Calculated properties

- thermal ALD of Co on Co(0001) from CoCl2, then CH3CH(CH3)OH, doses: 10 Pa for 2 s then 100 Pa for 10 s, with 5 s purges: a mean-field microkinetic model on RPBE//rev-vdW-DF2 (worse than guessing on published processes) (remark: this model missed its lab check; growth may be false or begin too cold, as the functionals may put it too far downhill; no growth of Co) net Co growth per cycle (100 °C) 0.00 atoms/nm², net Co growth per cycle (200 °C) 0.00 atoms/nm², net Co growth per cycle (300 °C) 0.00 atoms/nm², net Co growth per cycle (400 °C) 0.00 atoms/nm²
- structurally amorphous Cr3Si, melt-quenched, aligned starting moments: PBEsol (remark: from only one cell; a learned potential made the glass) typical distance from Si to the nearest Si 2.51 Å, typical distance from Si to the nearest Cr 2.34 Å, typical distance from Cr to the nearest Cr 2.29 Å
- gas-phase protolysis AlH(CH3CH(CH3)O)(CH3) + H2 → AlH2(CH3CH(CH3)O) + CH4: ωB97X-D3(BJ) Al-H distance (new bond in the first product) 1.58 Å, Al-H Mayer bond order (new bond in the first product) 0.96, Hirshfeld charge on the Al in the first product 0.55 e, H-C distance (new bond in the second product) 1.10 Å, H-C Mayer bond order (new bond in the second product) 1.00
- magnesium oxide, boron replacing magnesium neighboring boron replacing magnesium, charge -1, spin 1/2, about C2v symmetry, nucleus: Mg with 6 O at 2.03 to 2.18 Å, 2.67 Å from the atom with the most spin, mean of 4 alike: HSE06 quadrupole coupling eQVzz/h of ²⁵Mg 5.73 MHz, field-gradient asymmetry η 0.05, net spin on the atom (in its Voronoi cell) 0.003 electrons
- bare Rh(111) surface, C atom (bonded to 2 C, and to 2 Rh of the surface) of intact adsorbed dicobalt hexacarbonyl tert-butylacetylene, θ = 1.01 nm⁻²: r²SCAN ΔSCF on r²SCAN+rVV10 geometries (remark: not checked against measurements; partly dissociated, with a bond stretched by over 18%; at best metastable, as a reacted form is lower) core-level C 1s binding-energy shift (relative to C bonded to 2 C and 2 Co in gaseous CCTBA, after adding the adsorbate-free surface's work function) -1.56 eV, initial-state part of the C 1s shift (relative to C bonded to 2 C and 2 Co in gaseous CCTBA, after adding the adsorbate-free surface's work function) 0.78 eV, final-state (screening) part of the C 1s shift (relative to C bonded to 2 C and 2 Co in gaseous CCTBA, after adding the adsorbate-free surface's work function) -2.34 eV
- bare Pt(111), ordered monolayer of the phosphonic acid C12H27O3P (R-PO(OH)2 → RPO3* + H2, R = dodecyl), 5 molecules per nm², 1 per cell: rev-vdW-DF2 (remark: this kind of calculation missed its lab check; such changes were mostly too negative) change in work function on coating -1.78 eV
- CO2* → CO* + O* on Si/Ti-terminated Ti5Si3(0001): rev-vdW-DF2 (remark: this method missed its lab check; the program warned about an electronic state; the saddle is mainly another motion than the bond's breaking) activation barrier from the adsorbed reactant 0.48 eV, energy of the transition state relative to the gas-phase reactant -1.78 eV
- substitutional Rh at the Si site 0.7 Å below the Si/Ti-terminated TiSi(210) surface, setting with a > c > b: rev-vdW-DF2 (remark: this method missed its lab check on pure metals) substitution energy (Rh taken from solid Rh, Si returned to solid Si) 0.70 eV, segregation energy (from the like site 5.0 Å deep, negative if this site is favored) -0.26 eV